Computed values

copper(II) hexafluoroarsenate in P$\bar{1}$, No. 2 | r2SCAN+rVV10 | first-neighbor distance r(As–F): 1.68 angstrom | first-neighbor distance r(Cu–F): 1.92 angstrom
La4RhPt3 in Pmm2 | r2SCAN | first-neighbor distance r(La–Rh): 2.85 angstrom | first-neighbor distance r(Pt–Pt): 3.00 angstrom | first-neighbor distance r(La–Pt): 3.04 angstrom
lanthanum sesquisulfide in Ia$\bar{3}$, No. 206 | r2SCAN+rVV10 | first-neighbor distance r(La–S): 2.87 angstrom
Bi2O3 in P42/nmc | r2SCAN | first-neighbor distance r(Bi–O): 2.10 angstrom
BaSrSi in F$\bar{4}$3m, No. 216 | r2SCAN | first-neighbor distance r(Ba–Si): 3.39 angstrom | first-neighbor distance r(Sr–Si): 3.39 angstrom
C$_{10}$H$_{9}$ClN$_{2}$O in P$\bar{1}$, No. 2 | r2SCAN+rVV10 | first-neighbor distance r(H–N): 1.05 angstrom | first-neighbor distance r(C–H): 1.07 angstrom | first-neighbor distance r(C–O): 1.25 angstrom | first-neighbor distance r(C–N): 1.36 angstrom | first-neighbor distance r(C–C): 1.37 angstrom | first-neighbor distance r(N–N): 1.38 angstrom
BePH in C2/m, No. 12 | r2SCAN+rVV10 | first-neighbor distance r(P–H): 1.41 angstrom | first-neighbor distance r(Be–P): 2.17 angstrom
CoPd$_{6}$Au in P4/mmm, No. 123 | r2SCAN | first-neighbor distance r(Co–Pd): 2.70 angstrom | first-neighbor distance r(Pd–Pd): 2.70 angstrom | first-neighbor distance r(Pd–Au): 2.76 angstrom
LiCuMg2O4 in C2/c | r2SCAN | first-neighbor distance r(Cu–O): 1.86 angstrom | first-neighbor distance r(Li–O): 1.97 angstrom | first-neighbor distance r(Mg–O): 2.01 angstrom
Ba$_{6}$RhAg$_{2}$Au in P2$_{1}$/c, No. 14 | r2SCAN | first-neighbor distance r(Ba–Rh): 3.03 angstrom | first-neighbor distance r(Ba–Au): 3.24 angstrom | first-neighbor distance r(Ba–Ag): 3.44 angstrom
Mg$_{4}$MnAu$_{5}$ in P4/mmm, No. 123 | r2SCAN | first-neighbor distance r(Mn–Au): 2.78 angstrom | first-neighbor distance r(Mg–Au): 2.83 angstrom
Zr$_{3}$Pd$_{3}$In$_{2}$Al in Amm2, No. 38 | r2SCAN | first-neighbor distance r(Pd–Al): 2.52 angstrom | first-neighbor distance r(Pd–In): 2.72 angstrom | first-neighbor distance r(Zr–Pd): 2.79 angstrom
NpAsP in P4/nmm, No. 129 | r2SCAN | first-neighbor distance r(As–As): 2.76 angstrom | first-neighbor distance r(Np–P): 2.80 angstrom
Ca3Pt4Zn4 in Immm | r2SCAN | first-neighbor distance r(Pt–Zn): 2.55 angstrom | first-neighbor distance r(Ca–Pt): 3.01 angstrom
Tl$_{3}$PbCu$_{2}$F$_{9}$ in C2/m, No. 12 | r2SCAN | first-neighbor distance r(Cu–F): 1.85 angstrom | first-neighbor distance r(Pb–F): 2.25 angstrom | first-neighbor distance r(Tl–F): 2.53 angstrom
SrAu2Si2 in I4/mmm | r2SCAN | first-neighbor distance r(Au–Si): 2.52 angstrom | first-neighbor distance r(Sr–Si): 3.43 angstrom
LaCe$_{3}$Se$_{4}$ in Cmmm, No. 65 | r2SCAN+rVV10 | first-neighbor distance r(Ce–Se): 2.99 angstrom | first-neighbor distance r(La–Se): 3.03 angstrom
PaSi$_{2}$ in P6/mmm, No. 191 | r2SCAN | first-neighbor distance r(Si–Si): 2.33 angstrom | first-neighbor distance r(Pa–Si): 3.05 angstrom
Sc$_{8}$P$_{4}$Se$_{3}$ in C2/m, No. 12 | r2SCAN | first-neighbor distance r(Sc–P): 2.58 angstrom | first-neighbor distance r(Sc–Se): 2.67 angstrom
Pb$_{2}$La$_{4}$I$_{3}$ in P$\bar{3}$m1, No. 164 | r2SCAN+rVV10 | first-neighbor distance r(Pb–La): 3.21 angstrom | first-neighbor distance r(La–I): 3.32 angstrom
Na2ThP2 in P-3m1 | r2SCAN | first-neighbor distance r(Na–P): 2.84 angstrom | first-neighbor distance r(Th–P): 2.95 angstrom
dinickel boride in P$\bar{1}$, No. 2 | r2SCAN | first-neighbor distance r(B–B): 1.81 angstrom | first-neighbor distance r(Ni–B): 1.99 angstrom
K2ZnNiF6 in Fm-3m | r2SCAN+U | first-neighbor distance r(Ni–F): 2.01 angstrom | first-neighbor distance r(Zn–F): 2.02 angstrom | first-neighbor distance r(K–F): 2.85 angstrom
Cs$_{2}$NpF$_{8}$ in I4/mmm, No. 139 | r2SCAN | first-neighbor distance r(Np–F): 2.12 angstrom | first-neighbor distance r(Cs–F): 3.05 angstrom